Computed values

At the PBEsol level, Ag3Al2Au3GaY3 (#44) (+1.2% strain applied along the [001] axis) shows a longest center-to-vertex distance in the Ag coordination polyhedron of 3.678 angstrom and a mean transverse normal strain of -0.505 %. At the MACE-MPA-0 (machine-learned potential) level, S5SeSn6 (#164) (remark: without LO-TO splitting) shows a highest-frequency Γ mode without LO–TO splitting of 232 cm⁻¹.